Computed values

Cu substituting for Ag in AuAg2 [I4/mmm] (1 in 18) was studied in LDA (remark: doubtful: it includes the strain energy of another functional's geometry), where its substitution energy equals 0.35 eV. C substituting for N (next to 3 Nb and 3 Zr) in Zr2TaNb3N6 [Pm] (1 in 12) was studied in MACE-MPA-0 (machine-learned potential), where its substitution energy equals 1.50 eV. Within HSE06, Br substituting for As in NiAs-type AlAs [P63/mmc] (1 in 24) is found to have a substitution energy of -0.47 eV. In incorporated on the Si sublattice (In_Si) in Ca2Pt6Si3 [P31m] (1 in 9) was studied in r2SCAN, where its substitution energy equals 1.34 eV.